Computed values

| Crystal | Space group | Method | Computed band gap [eV] |
|---|---|---|---|
| ordered PbHf₀.₅Ti₀.₅O₃ | I4/mmm | TPSS | 2.5 |